compound, symmetry, system, functional, calculated smallest valence-to-conduction band gap at the same k-point [eV]
Li2TaNbO6, C2, -1.5% biaxial strain in the (001) plane, AM05, 3.740